Task: estimate the r2SCAN result for pyrochlore sodium antimonate.
Answer: ε$_{∞}$ 3.19, frequency of the lowest-lying optical mode 118 cm⁻¹, maximum zone-center phonon frequency with LO-TO splitting 823 cm⁻¹ and frequency of Na vibrating in phase with its periodic images 154 cm⁻¹

Task: estimate the r2SCAN result for Au2 Nb2 Ti1 (No. 107).
Answer: density 11.96 g/cm^3, energy above the convex hull of competing phases 29 meV/atom, atomization energy per atom 5.15 eV atom⁻¹ and density of states at the Fermi level 0.55 per eV per atom

Q: What does r2SCAN give for F5 I1 Pb3 (No. 129)?
A: The ε$_{∞}$ is 4.15.

Q: What does r2SCAN give for SrGeB2O6 (P1)?
A: The average volume per atom is 10.6 Å³ per atom.